Calculations on an YPd3S4(110) slab (Pm-3n, no. 223) (terminated by a half-occupied layer of PdS2 over Pd) with r2SCAN yield an isotropic surface stress f (tensile positive) of 1.3 N/m.
With r2SCAN, we obtain for the (10-11) surface of NiMn2O6 (P-31m) (ending in O over O and Mn) an isotropic surface stress f (tensile positive) of 2.0 N/m.
Calculations on a LaIrIn4(112) slab (Cmcm, no. 63) (terminated by In over Ir) with r2SCAN yield an isotropic surface stress f (tensile positive) of 1.3 N/m.
With r2SCAN, we obtain for a hexagonal molybdenum monophosphide(0001) slab (terminated by a half-occupied layer of P over Mo) an isotropic surface stress f (tensile positive) of 4.0 N/m.
Calculations on a SrZn11(210) slab (I41/amd, no. 141) (terminated by a half-occupied layer of Zn over Zn and 3 Zn) with r2SCAN yield an isotropic surface stress f (tensile positive) of 0.9 N/m.
With r2SCAN, we obtain for a Hf2Ti3N4(10-10) slab (P-3m1, no. 164) (terminated by Hf (out of HfTiN) over TiN (out of HfTiN) and TiN2) an isotropic surface stress f (tensile positive) of 0.5 N/m.
Calculations on a half-Heusler TiIrSb(100) slab (terminated by a half-occupied layer of Ir over TiSb) with r2SCAN yield an isotropic surface stress f (tensile positive) of 1.2 N/m.
With r2SCAN+U, we obtain for the (011) surface of LaMnTeO6 (C2/c) (ending in 2 O over 2 O and MnTe) an isotropic surface stress f (tensile positive) of 1.9 N/m.
With r2SCAN, we obtain for an Er4Pt9Al24(001) slab (P-1, no. 2) (terminated by 3 Al over 3 Pt) an isotropic surface stress f (tensile positive) of 0.5 N/m.
With r2SCAN, we obtain for the (110) surface of NiCoCr4S8 (F-43m) (ending in half a plane of S over half a plane of Cr, half a plane of S and NiCoCr2S4) an isotropic surface stress f (tensile positive) of -0.4 N/m.
Calculations on a (001) slab of SrRuO3 (monostrontium ruthenate) (C2221, no. 20) (terminated by a half-occupied layer of SrO over O and Ru) with r2SCAN yield an isotropic surface stress f (tensile positive) of -1.1 N/m.
Calculations on the (0001) surface of Hf3ZrN4 (P63/mmc) (ending in half a plane of Hf over N) with r2SCAN yield an isotropic surface stress f (tensile positive) of 1.1 N/m.
Calculations on a (11-20) slab of ZnSe (zinc(II) selenide) (R3m, no. 160) (terminated by ZnSe over ZnSe) with r2SCAN yield an isotropic surface stress f (tensile positive) of 0.2 N/m.
With r2SCAN, we obtain for the (11-20) surface of wurtzite ZnO (P63mc) (ending in ZnO over ZnO) an isotropic surface stress f (tensile positive) of -0.7 N/m.
Calculations on a scheelite-type lutetium vanadate(101) slab (I41/a, no. 88) (terminated by Lu over O) with r2SCAN yield an isotropic surface stress f (tensile positive) of -0.1 N/m.
With r2SCAN+U, we obtain for a Sr3Fe2O5(011) slab (Immm, no. 71) (terminated by a half-occupied layer of Sr over O, Sr and O) an isotropic surface stress f (tensile positive) of 1.0 N/m.
Calculations on the (100) surface of TaRuRhZn (F-43m) (ending in half a plane of RuRh over TaZn) with r2SCAN yield an isotropic surface stress f (tensile positive) of 2.7 N/m.
With r2SCAN, we obtain for the (001) surface of WFeB (Pnma) (ending in Fe over B) an isotropic surface stress f (tensile positive) of 4.0 N/m.
With r2SCAN, we obtain for a TaVB3(010) slab (Cmcm, no. 63) (terminated by V over B) an isotropic surface stress f (tensile positive) of 2.1 N/m.
Calculations on a Ba2VO4(010) slab (P21/c, no. 14) (terminated by a half-occupied layer of Ba2O2 over Ba) with r2SCAN+U (remark: The ionisation energy lies outside the usual range, so it may be wrong) yield an isotropic surface stress f (tensile positive) of 0.0 N/m.
Calculations on the (111) surface of Heusler Co2TiSn (Fm-3m) (ending in half a plane of Ti over Co) with r2SCAN yield an isotropic surface stress f (tensile positive) of 0.1 N/m.
Calculations on an AgPtGaO4(101) slab (Imma, no. 74) (terminated by a half-occupied layer of Ga over Ag) with r2SCAN yield an isotropic surface stress f (tensile positive) of 0.3 N/m.
With r2SCAN+rVV10, we obtain for a Sr3AlAs3(001) slab (Cmce, no. 64) (terminated by Sr over 2 Sr) an isotropic surface stress f (tensile positive) of 0.7 N/m.
Calculations on an AuSn3Se2(101) slab (I4/mmm, no. 139) (terminated by a half-occupied layer of Sn over Se, Sn and Au) with r2SCAN+rVV10 yield an isotropic surface stress f (tensile positive) of 0.3 N/m.